compound; symmetry; method; C11 [GPa]; C12 [GPa]; C13 [GPa]; C33 [GPa]; C44 [GPa]
Sn4HgSe2Te3; R3m; PET-OMAD-S (machine-learned potential); 56.40; 45.58; 40.35; 59.15; -6.29
AgY3As2Te2; P-4m2; PET-MAD-S 1.6 (machine-learned potential); 43.14; 125.7; 28.97; 26.28; -5.21